Ti3Ge in I-4, (100) surface / DFT (r2SCAN) / surface energy σ: 1.9 J/m^2
Mg13Cd4In2Te18 in Pmm2, (332) surface / DFT (r2SCAN) / surface energy σ: 0.3 J/m^2
H4 Hg1 Rb2(110) surface in Fddd / DFT (r2SCAN) / surface energy σ: 0.2 J/m^2
PtRuP8F24 in R3m, (10-10) surface / r2SCAN+rVV10 / surface energy σ: 0.1 J/m^2